{"formula": "(100) MgRb₂Cl₂Br₂ surface", "sg": "I4/mmm", "case": "5.0 Å film", "xc": "PET-MAD-S 1.6 (machine-learned potential)", "γ_surf [J/m^2]": 0.21}